Task: estimate the r2SCAN meta-GGA result for Cu3Li4KF12 (Im-3).
Answer: ε″ (interband, 3 eV) 0.12 and ε″ (interband, 5 eV) 2.5

Q: What does r2SCAN+rVV10 give for 3R-Nb2CS2?
A: The ε″ (interband, 3 eV) is 13 and the ε″ (interband, 5 eV) is 11.

Task: estimate the r2SCAN meta-GGA result for Zr3Sc (Pmmn).
Answer: ε″ (interband, 3 eV) 15 and ε″ (interband, 5 eV) 7.3

Task: estimate the r2SCAN+rVV10 result for TbSb (Fm-3m).
Answer: ε″ (interband, 3 eV) 11 and ε″ (interband, 5 eV) 12